Simulation summary

| crystal | case | functional | remark | mean Br-Al ICOHP for added Br bonded to 1 Al [eV] | mean BO(Br–Al) by ICOBI, added Br bonded to 1 Al |
|---|---|---|---|---|---|
| initially bare α-Al2O3(0001), after adsorbing 7.3 HBr per nm² | 1.37 nm² cell | r2SCAN+rVV10 | a rebuilt layer, which a real surface needn't reach; from a provisional projection | -7.14 | 0.96 |